Calculated properties

Q: What does PBEsol give for the band of the bend of GeH bonded to three Si (4 modes per cell) at the reacting site before the step H* + H* → H2(g) (at two neighbouring top atoms (Ge-H and Ge-H)) on (111)-oriented Si with H surface termination (1.2 nm² cell) (remark: not checked against measurements; rough, from few k-points)?
A: The in-plane IR intensity per cell (x + y) is 1200 km/mol.

Task: estimate the PBEsol result for the band of the torsion of CH3 bonded to N (mixed with the antisymmetric Hf-N stretch of N bonded to two C and Hf; rock of CH3 bonded to N; one mode per cell) at the reacting site before the step O-H* + O-Hf(C5H5)(NMe2)2* → (O)2Hf(C5H5)(NMe2)* + HNMe2 (earlier: HfCp(NMe2)3 binds at O-H and loses NMe2 as HNMe2) on amorphous SiO2 with 4.1 OH per nm² (1.5 nm² cell) (remark: not checked against measurements; one small patch, and a learned potential made the glass; rough, from few k-points).
Answer: in-plane IR intensity per cell (x + y) 1.8 km/mol

Q: What does r2SCAN+rVV10 give for the band of the rock of CH3 bonded to N (mixed with the N-C stretch of CH2 bonded to C and N; rock of CH3 bonded to C; the higher in wavenumber of 2 such; one mode per cell) at the reacting site after the step N-Hf(NH2)(NEtMe)2* + NH3 → N-Hf(NH2)2(NEtMe)* + HNEtMe (earlier: Hf(NEtMe)4 binds at N-H and loses NEtMe as HNEtMe, then NH3 replaces the grafted group's NEtMe with NH2, releasing HNEtMe) on (0001) surface of β-Si₃N₄ bearing 6.0 NH₂ and 6.0 NH per square nanometer (1.5 nm² cell) (remark: not checked against measurements; the product may have lower forms)?
A: The absolute IR intensity A per cell (E-field perpendicular to the surface) is 8.3 km/mol.

Q: What does PBEsol give for the band of the bend of OH bonded to Ga and Mo (mixed with the Mo-Cl stretch of Cl bonded to Mo; the lower in wavenumber of 2 such; one mode per cell) at the reacting site after the step O-H* + MoO2Cl2 → O-MoO2Cl* + HCl on a-InGaZnO₄ with 6.9 surface OH sites per nm² (1.2 nm² cell) (remark: not checked against measurements; one small patch, and a learned potential made the glass; the product may have lower forms; less sure, as it couples to atoms that were held; rough, from few k-points)?
A: The in-plane IR intensity per cell (x + y) is 15 km/mol.

Task: estimate the rev-vdW-DF2 result for the band of the torsion of CH3 bonded to N (the 3rd highest in wavenumber of 3 such; one mode per cell) at the reacting site after the step SiMe2(NMe2)2 → SiMe2(NMe2)* + NMe2* on bare monoclinic HfO2(-111) (1.3 nm² cell) (remark: not checked against measurements; the product may have lower forms; less sure, as it couples to atoms that were held).
Answer: absolute IR intensity A per cell (E-field perpendicular to the surface) 1.1 km/mol